DFT results

Compound	Case	Functional	Remark	Result
SiH$_3$SiH$_2$SiH$_2$* on iPr-amd-precovered Si-terminated CoSi$_2$(111) (1.3 iPr-amd per nm²)	1.49 nm² cell, iPr-amd: N,N'-diisopropylacetamidinate	rev-vdW-DF2	-	net Bader charge of the adsorbate -0.15 e; adsorption-induced work function change 0.06 eV; top harmonic vibrational frequency of the adsorbed species 2141 cm^-1
SiH$_2$Cl on the Si-terminated (10$\bar{1}$2) surface of TaSi$_2$ precovered with 7.9 Br/nm²	1.53 nm² cell	rev-vdW-DF2	the surface itself rearranges; the layer rearranges into a higher form than its reference, and a lower one may exist; an adsorbed state may be short-lived; the layer has a lower arrangement that the search missed; may include a further rebuilding of the surface	net Bader charge of the adsorbate 0.05 e; adsorption-induced work function change -0.05 eV; top harmonic vibrational frequency of the adsorbed species 2204 cm^-1
C$_2$H$_5$ on Cl-precovered Mo(110) (8.9 Cl/nm²)	1.12 nm² cell	rev-vdW-DF2	-	net Bader charge of the adsorbate -0.38 e; adsorption-induced work function change -0.21 eV; top harmonic vibrational frequency of the adsorbed species 3016 cm^-1
CoCp(CO)2 adsorbed on Co/Si-terminated CoSi(100) precovered with 1.9 (Cp) per nm²	1.56 nm² cell	rev-vdW-DF2	an adsorbed state may be short-lived	net Bader charge of the adsorbate -0.81 e; adsorption-induced work function change -0.13 eV; top harmonic vibrational frequency of the adsorbed species 3170 cm^-1
CH4 adsorbed on Si-terminated MnP-type RhSi(011) (axes b < a < c) precovered with 8.8 CH3 per nm²	1.58 nm² cell	rev-vdW-DF2	the layer rearranges into a lower form than its reference; the search may have missed a lower arrangement of the layer	net Bader charge of the adsorbate 0.00 e; adsorption-induced work function change -0.01 eV; top harmonic vibrational frequency of the adsorbed species 3058 cm^-1
SiH$_3$N(CH$_3$)$_2$* on Si-terminated tetragonal WSi$_2$(112) precovered with 14.5 Si*/nm²	1.24 nm² cell	rev-vdW-DF2	the search may have missed a lower arrangement of the layer	net Bader charge of the adsorbate -0.04 e; adsorption-induced work function change -1.19 eV; top harmonic vibrational frequency of the adsorbed species 3015 cm^-1
O3 adsorbed on Ru(0001) precovered with 1.3 hfac per nm²	1.59 nm² cell, hfac: hexafluoroacetylacetonate	rev-vdW-DF2	an adsorbed state may be short-lived; only a state on top of the layer, and a chemisorbed one may have been missed; it may split as it lands	net Bader charge of the adsorbate -0.17 e; adsorption-induced work function change 0.37 eV; top harmonic vibrational frequency of the adsorbed species 1110 cm^-1
O$_2$ precursor or reactant on an unpassivated α-Al$_2$O$_3$(1$\bar{1}$02) surface	coverage 0.82 per nm², intact	r2SCAN+rVV10	-	net Bader charge of the adsorbate -0.03 e; E$_{vac}$(after adsorption) − E$_{vac}$(before adsorption) -0.19 eV; adsorbate magnetic moment, Hirshfeld spin analysis, magnitude 1.94 μ_B
cyclo-CCCH$_2$CH$_2$CCCH$_2$CH$_2$ adsorption structure on Ir(100)	-	rev-vdW-DF2	-	net Bader charge of the adsorbate -0.60 e; ΔΦ upon adsorption (1 adsorbate per 1.19 nm²) -0.92 eV; top harmonic vibrational frequency of the adsorbed species 3011 cm^-1
NiCl on Al/Ni-terminated NiAl(110) in the presence of preadsorbed C$_2$H$_5$ (5.3 × 10¹⁴ cm⁻²)	0.94 nm² cell	rev-vdW-DF2	an adsorbed state may be short-lived; the layer has a lower arrangement that the search missed	net Bader charge of the adsorbate -0.72 e; adsorption-induced work function change -0.09 eV; top harmonic vibrational frequency of the adsorbed species 289 cm^-1
Al(C2H5)3 adsorbed on Al-terminated γ-TiAl(110) precovered with 3.7 N(CH3)2 per nm²	1.37 nm² cell	rev-vdW-DF2	it may split as it lands	net Bader charge of the adsorbate -0.02 e; adsorption-induced work function change 0.06 eV; top harmonic vibrational frequency of the adsorbed species 2980 cm^-1
SiH$_3$SiH$_2$SiH$_2$ adsorbed on a Ni/Si-terminated NiSi(111) slab already carrying 1.3 iPr-amd per nm²	1.54 nm² cell, iPr-amd: N,N'-diisopropylacetamidinate	rev-vdW-DF2	-	net Bader charge of the adsorbate -0.15 e; adsorption-induced work function change 0.08 eV; top harmonic vibrational frequency of the adsorbed species 2166 cm^-1
BCl$_3$ adsorbed on 4H-SiC(000$\bar{1}$) with monolayer H termination of the top C atoms	coverage 1.02 per nm², intact	r2SCAN+rVV10	-	net Bader charge of the adsorbate -0.01 e; E$_{vac}$(after adsorption) − E$_{vac}$(before adsorption) -0.01 eV
N(CH$_3$)$_2$* on CsCl-structured RuSi(110), Ru/Si-terminated, precovered with 14.4 Si nm⁻²	0.97 nm² cell	rev-vdW-DF2	the surface itself rearranges	net Bader charge of the adsorbate -0.72 e; adsorption-induced work function change -0.48 eV; top harmonic vibrational frequency of the adsorbed species 2992 cm^-1
AlI$_4$ adsorbed on the Al/Cu-terminated (101) surface of θ-CuAl$_2$	-	rev-vdW-DF2	-	net Bader charge of the adsorbate -0.60 e; ΔΦ upon adsorption (1 adsorbate per 1.41 nm²) 0.34 eV; top harmonic vibrational frequency of the adsorbed species 377 cm^-1
Ti(cyclo[CCHCHCHCH])(CH3)2Cp adsorbed on Si/Ti-terminated Ti5Si3(0001)	-	rev-vdW-DF2	the program warned about an electronic state; an adsorbate's ring lies on the surface, and has nearly left its metal	net Bader charge of the adsorbate -1.33 e; ΔΦ upon adsorption (1 adsorbate per 1.44 nm²) -0.64 eV; top harmonic vibrational frequency of the adsorbed species 3161 cm^-1
TaF5 adsorbed on Al-terminated Al3Ta(110) precovered with 15.1 F per nm²	1.4 nm² cell	rev-vdW-DF2	the surface itself rearranges; the layer rearranges into a lower form than its reference; an adsorbed state may be short-lived; the layer has a lower arrangement that the search missed; the search may have missed a lower arrangement of the layer; may include a further rebuilding of the surface	net Bader charge of the adsorbate 0.00 e; adsorption-induced work function change -0.08 eV; top harmonic vibrational frequency of the adsorbed species 711 cm^-1
CO$_2$ on alpha-cristobalite SiO$_2$(101) bearing 4.9 surface F per nm²	coverage 0.61 per nm², intact	r2SCAN+rVV10	-	net Bader charge of the adsorbate 0.00 e; E$_{vac}$(after adsorption) − E$_{vac}$(before adsorption) -0.02 eV
EtSH adsorbed on GaAs(100)-(2×2), ending in As-S pairs	coverage 0.78 per nm², intact	r2SCAN+rVV10	-	net Bader charge of the adsorbate 0.13 e; E$_{vac}$(after adsorption) − E$_{vac}$(before adsorption) -0.67 eV
EtOH adsorbed on bare Ag(111)	coverage 0.87 per nm², intact	r2SCAN+rVV10	-	net Bader charge of the adsorbate -0.01 e; work function change upon adsorption -0.51 eV
Rh(hfac)(CO)2 adsorbed on Rh(111) precovered with 5.7 NH per nm²	1.57 nm² cell, hfac: hexafluoroacetylacetonate	rev-vdW-DF2	-	net Bader charge of the adsorbate -0.71 e; adsorption-induced work function change 0.84 eV; top harmonic vibrational frequency of the adsorbed species 3108 cm^-1
pyridine adsorbed on GaN(10-10), with one F on each top Ga and one H on each top N	coverage 1.01 per nm², intact	r2SCAN+rVV10	-	net Bader charge of the adsorbate 0.08 e; E$_{vac}$(after adsorption) − E$_{vac}$(before adsorption) -1.19 eV
Hf(CH3NCH2)(N(CH3)2)2Cp adsorbed on Hf/N-terminated HfN(100)	-	rev-vdW-DF2	some starts fell apart, so it may be short-lived	net Bader charge of the adsorbate -1.10 e; ΔΦ upon adsorption (1 adsorbate per 1.54 nm²) 0.10 eV; top harmonic vibrational frequency of the adsorbed species 3124 cm^-1
Al(CH3)2 adsorbed on Al-terminated RuAl(100) precovered with 2.5 Me-amd per nm²	1.61 nm² cell, Me-amd: N,N'-dimethylacetamidinate	rev-vdW-DF2	-	net Bader charge of the adsorbate 0.51 e; adsorption-induced work function change 0.01 eV; top harmonic vibrational frequency of the adsorbed species 3052 cm^-1